First-principles data

formula  space group  case  functional  result
Ti-Ta-Os compound Ti4TaOs  P3m1  (10-11) slab  r2SCAN  γ_surf 2.3 J/m^2
LiTi2S4 (lithium titanium sulfide)  C2/m  -  r2SCAN+rVV10  V/N 18 Å³/atom
Ti-Ta-W compound TiTa4W3  Pmmm  -  the bands' velocities (r2SCAN, with PBEsol's spin-orbit correction)  Drude plasma frequency from r2SCAN, SOC-corrected where applicable 5.38 eV
Mg-Tc compound MgTc  P4/nmm  -  r2SCAN+rVV10  V/N 17 Å³/atom